Sr3Al2ZrO9 [P-3m1] / r2SCAN meta-GGA / shortest Al–O bond length: 1.87 Å / shortest Zr–O bond length: 2.06 Å / shortest Sr–O bond length: 2.72 Å
tetragonal Na<sub>2</sub>CoP<sub>2</sub>O<sub>7</sub> / HSE06 hybrid DFT / theoretical minimum direct band gap: 5.27 eV
Er<sub>2</sub>PoS<sub>2</sub> [Immm] / r2SCAN+rVV10 / average volume per atom: 29.6 Å^3/atom
La3Ag6In5 [Immm] / r2SCAN meta-GGA / density of electronic states at ε<sub>F</sub>: 0.65 per eV per atom